Calculated properties

Formula & Space group & Functional & a [Å] & Cell parameter along the b axis [Å] & Lattice constant c [Å] & Volumetric mass density [g/cm³] & Average nearest-neighbor distance [Å] \\
\hline
Rb$_2$K$_3$AgO$_2$Te & No. 25 & r²SCAN & 5.374 & 5.523 & 9.587 & 3.243 & 2.596 \\